{"formula": "Ag2SiSe3", "sg": "P2_1/c, monoclinic", "xc": "PBEsol", "atomic volume [Å³ per atom]": 23}